DFT results

the gas-phase reaction Si(CH3)2(N(CH3)2)2 + C6H5OH → Si(CH3)2(OC6H5)(N(CH3)2) + HN(CH3)2, second reactant: a molecular model of a phenolic hydroxyl; surface modeled: an oxidised carbon mask, or a resist | ωB97M-V//ωB97X-D3(BJ) (remark: not checked against measurements; part of the path wasn't followed, so the barrier may be higher) | ΔH‡ (298 K, singlet path, vs. separated reactants): 44.3 kJ mol⁻¹
protonolysis reaction SiCl4(g) + H2O2(g) → SiCl3OOH(g) + HCl(g) | CCSD(T)//ωB97X-D3(BJ) (remark: the same calculation in ωB97M-V missed its lab check on activation energies) | ΔH‡ (298 K, singlet path, vs. separated reactants): 105.9 kJ mol⁻¹
the gas-phase silylation InF3 + Si2H6 → In(SiH3)F2 + SiH3F | CCSD(T)//ωB97X-D3(BJ) (remark: not checked against measurements; its basis overbinds saddles with such heavy atoms, so the barrier is probably too low) | ΔH‡ (298 K, singlet path, vs. separated reactants): 14.0 kJ mol⁻¹
gas-phase reaction B(iPr)Cl2 → BHCl2 + propene | ωB97M-V//PBE0-D3(BJ) (remark: this method missed its lab check) | enthalpy of activation, ΔH‡, at T = 298 K for one step: 168.9 kJ mol⁻¹ | single-step barrier height in Gibbs free energy at 298 K and 1 bar: 174 kJ mol⁻¹ | single-step barrier height in Gibbs free energy at 500 K and 1 bar: 177 kJ mol⁻¹ | single-step barrier height in Gibbs free energy at 700 K and 1 bar: 180 kJ mol⁻¹
gas-phase ligand-exchange reaction GeCl4 + AlI3 → GeCl3I + AlClI2 | PBE0-D3(BJ)//ωB97X-D3(BJ) (remark: not checked against measurements) | ΔH‡ (298 K, singlet path, vs. separated reactants): 24.5 kJ mol⁻¹
gas-phase oxidative addition Ru(cod)(CO)2 + NH3 → RuH(NH2)(cod)(CO)2, cod: 1,5-cyclooctadiene | PBE0-D3(BJ)//ωB97X-D3(BJ) (remark: the same calculation in ωB97M-V missed its lab check on activation energies) | ΔH‡ (298 K, singlet path, vs. separated reactants): 80.9 kJ mol⁻¹
gas-phase reaction Ge(OiPr)4 + H2O → Ge(OH)(OiPr)3 + iPrOH | ωB97M-V//PBE0-D3(BJ) (remark: not checked against measurements; the barrier from the reactants' complex may be much higher) | enthalpy of activation at 298 K (one step, relative to separated reactants): 53.3 kJ mol⁻¹ | ΔG^‡ at 298 K, 1 bar for one step, referenced to isolated reactants: 103 kJ mol⁻¹ | ΔG^‡ at 500 K, 1 bar for one step, referenced to isolated reactants: 137 kJ mol⁻¹ | ΔG^‡ at 700 K, 1 bar for one step, referenced to isolated reactants: 170 kJ mol⁻¹
gas-phase reaction P(OMe)3 + H2O → P(OH)(OMe)2 + MeOH | r²SCAN-D4//PBE0-D3(BJ) (remark: not checked against measurements; the barrier from the reactants' complex may be much higher) | enthalpy of activation at 298 K (one step, relative to separated reactants): 137.3 kJ mol⁻¹